compound, system, method, remark, adsorption energy (negative if bound) [eV]
SiH3CH3 adsorbed on Ni-terminated δ-Ni2Si(100) (axes b < a < c) precovered with 7.6 CH3 per nm², periodic surface cell of 1.05 square nanometres, optB88-vdW//rev-vdW-DF2, the same calculation in rev-vdW-DF2 missed its lab check on clean surfaces, -0.33